formula  system  method  remark  result
W at the Σ13 (431)[-111] symmetric tilt grain boundary in bcc Mo  one solute atom per 1.01 nm²  RPBE  only its sign in r2SCAN was checked against measurements  Rice-Wang embrittlement energy per solute atom, signed negative for embrittlers and positive for cohesion enhancers, solute at its lowest-energy site on either fracture surface -0.01 eV
nitrogen at the Σ27 (115)[1-10] symmetric tilt boundary in face-centered cubic copper  one solute atom per 1.00 nm²  DFT-r2SCAN  only its sign was checked against measurements  change in ideal work of separation per segregant atom, Rice-Wang thermodynamic model, segregant remaining at its as-fractured site (negative if embrittling) -0.21 eV; change in work of separation per unit area (solute left in its as-cleaved position) -0.03 J/m2
hcp Ru (11-22)[1-100] symmetric tilt grain boundary containing H  one solute atom per 0.95 nm²  DFT-PBEsol  only its sign in r2SCAN was checked against measurements  Rice-Wang embrittlement energy per solute atom, signed negative for embrittlers and positive for cohesion enhancers, solute at its lowest-energy site on either fracture surface -0.78 eV
W substituting for Al at the Σ3 (112)[1-10] symmetric tilt grain boundary in CsCl-type RhAl  one solute atom per 0.87 nm²  RPBE  not checked against measurements  Rice-Wang embrittlement energy per solute atom, signed negative for embrittlers and positive for cohesion enhancers, solute at its lowest-energy site on either fracture surface -0.45 eV
Pd-segregated Mo(001)/TiN(001) coincidence interface  one solute atom per 0.79 nm², matched at 8:9 surface cells, rotated by 45°, TiN strained by -0.7% and -0.7%  DFT-PBEsol  the same calculation in r2SCAN missed its lab check; an idealized interface, with no sites tried inside the TiN  change in ideal work of separation per segregant atom, Rice-Wang thermodynamic model, segregant on the TiN fracture surface (negative if embrittling) 3.45 eV
P at the Σ9 (114)[1-10] symmetric tilt grain boundary in fcc Rh  one solute atom per 1.23 nm²  DFT-r2SCAN  only its sign was checked against measurements; the host has moments that may be an artifact; the fracture surfaces are metastable  Rice-Wang embrittlement energy per solute atom, signed negative for embrittlers and positive for cohesion enhancers, solute at its lowest-energy site on either fracture surface -1.65 eV; W_sep(segregated) − W_sep(clean), solute at the lowest-energy site on either fracture surface -0.22 J/m2
Cl on a Cu site at the Σ5 (310)[001] symmetric tilt grain boundary of θ-phase CuAl2  one solute atom per 0.91 nm²  DFT-PBEsol  not checked against measurements  Rice-Wang embrittlement energy per solute atom, signed negative for embrittlers and positive for cohesion enhancers, solute at its lowest-energy site on either fracture surface -3.04 eV
Si substituting for Ir at the Σ3 (111)[1-10] symmetric tilt grain boundary in CsCl-type IrAl  one solute atom per 0.62 nm²  DFT-PBEsol  not checked against measurements; the fracture surfaces are metastable  Rice-Wang embrittlement energy per solute atom, signed negative for embrittlers and positive for cohesion enhancers, solute at its lowest-energy site on either fracture surface -1.94 eV